## L12 Al3Sc(111) / about 5 Å of melt-quenched TiN / L12 Al3Sc(111) junction, lowest-energy of 3 small samples, listed bottom to top, close-packed rows parallel, both leads aligned
PBEsol + Landauer transport results
remark: the same calculation in r2SCAN missed its lab check on sharp joins of pure metals; a learned potential made the glass; the film has reacted with the leads
specific resistance: 4.45 fΩ m²
mean electron reflection probability: 70.6 %
Landauer conductance per area: 0.1589 ×10¹⁵ S/m²

## buckhornite (Pb$_{2}$BiAuTe$_{2}$S$_{3}$), after r2SCAN structural relaxation, unit cell with a < c < b
r2SCAN results
remark: without dispersion, so weakly bound layers or chains may lie too far apart
ballistic conductance per area (across the (001) plane): 0.00452 ×10¹⁵ S/m²
ballistic conductance per area (across the (100) plane): 0.108 ×10¹⁵ S/m²
ballistic conductance per area (across the (010) plane): 0.0898 ×10¹⁵ S/m²
ballistic conductance per area (across the (110) plane): 0.112 ×10¹⁵ S/m²
ballistic conductance per area (across the (101) plane): 0.0990 ×10¹⁵ S/m²
ballistic conductance per area (across the (011) plane): 0.0549 ×10¹⁵ S/m²

## w-aluminium nitride, S$_{\mathrm{N}}$ center, μ$_{i}$ = μ$_{i}$(pure element) for every species
r²SCAN with HSE06 band edges results
remark: not converged with the cell's size; not checked against measurements
formation energy with Fermi level in mid gap: 2.32 eV
most stable charge with Fermi level in mid gap: 1 e

## gas-phase reaction Hf(iBu)Cl3 → HfCl3 + iBu
a collision-limit estimate on PBE0-D3(BJ) results
remark: not checked against measurements
log10 of an upper bound on the high-pressure rate constant in s⁻¹ (200 °C): -13.3
log10 of an upper bound on the high-pressure rate constant in s⁻¹ (300 °C): -7.5
log10 of an upper bound on the high-pressure rate constant in s⁻¹ (400 °C): -3.4

## gas-phase reaction Hf(CF3)(OMe)3 → Hf(OMe)3 + CF3
a collision-limit estimate on CCSD(T)//PBE0-D3(BJ) results
remark: not checked against measurements
log10 of an upper bound on the high-pressure rate constant in s⁻¹ (200 °C): -16.0
log10 of an upper bound on the high-pressure rate constant in s⁻¹ (300 °C): -9.5
log10 of an upper bound on the high-pressure rate constant in s⁻¹ (400 °C): -5.0

## AlMe2Cl adsorbed on amorphous HfO2 with 6.7 OH per nm², molecularly adsorbed at 0.84 per nm²
r²SCAN+rVV10 results
remark: one small patch, and a learned potential made the glass
net Bader charge on the adsorbate: 0.02 e
vacuum level shift on adsorption: 0.86 eV

## interstitial N at the coincidence interface of NiAl(110) with bcc Ta(110), interfacial solute density of one atom per 0.70 nm², 2:3 surface cells in coincidence at 0°, tantalum layer strained by 0.1% and 0.1%
RPBE results
remark: the same calculation in r2SCAN missed its lab check; an idealized interface, with no sites tried inside the Ta; the conductor would break within itself first
Rice-Wang change in the work of separation per solute atom (negative if embrittling) (solute on the Ta fracture surface): -0.55 eV

## BCl adsorbed on Mo(321)
optB88-vdW//rev-vdW-DF2 results
remark: the same calculation in rev-vdW-DF2 missed its lab check; some starts fell apart, so it may be short-lived
formation energy (against BH3(g), HCl(g) and H2(g)): -2.85 eV

## CuAu-I ordered InGaAs$_{2}$, V$_{\mathrm{Ga}}$ center, atomically ordered alloy, global-minimum geometry for each charge state q
DD-r²SCAN results
remark: the spin is unsure; not checked against measurements
relaxation volume (charge -1, Fermi level at the valence band top): -10.4 Å³
relaxation volume (charge -1, Fermi level at the conduction band bottom): -26.4 Å³
slope of the formation energy with tensile biaxial strain in the (001) plane (charge -1, Fermi level at the valence band top): 28 meV/%
slope of the formation energy with tensile strain under uniaxial stress along [100] of the tetragonal cell (charge -1, Fermi level at the valence band top, minimum over orientations): -4 meV/%
slope of the formation energy with tensile strain under uniaxial stress along [100] of the tetragonal cell (charge -1, Fermi level at the valence band top, maximum over orientations): 31 meV/%

## Ir(acac)(CO)2 adsorbed on Ir(111), acac: acetylacetonate
r²SCAN+rVV10//rev-vdW-DF2 results
remark: the same calculation in rev-vdW-DF2 missed its lab check on binding energies
harmonic free energy of adsorption at 10 Pa (200 °C): -2.13 eV
harmonic free energy of adsorption at 10 Pa (300 °C): -1.83 eV
harmonic free energy of adsorption at 10 Pa (400 °C): -1.54 eV

## amorphous indium zinc oxide with an atomic In:Zn ratio of 1:1, O atom (neighbours In at 2.12 Å (which has 6 O), In at 2.13 Å (6 O), In at 2.15 Å (6 O), In at 2.57 Å (5 O)), pristine, quenched model 2
HSE06 ΔSCF on r²SCAN geometries results
remark: not checked against measurements; a learned potential made the glass
core-level O 1s binding-energy shift (relative to its element's mean in the defect-free film): -0.39 eV

## Re(0001) bearing 3.8 terrace O per nm², etch step *ReO + *O → ReO2(g) (the Re is an adatom, and takes O from the terrace), 1.05 nm² slab cell
rev-vdW-DF2//r²SCAN+rVV10 results
remark: not checked against measurements; the open-shell product is less sure
overall barrier (largest rise from any state to a later one, desorption included): 5.60 eV